TiGe2 in Cmcm, (111) surface
functional: GGA-PBEsol
surface energy per unit area: 1.28 J/m2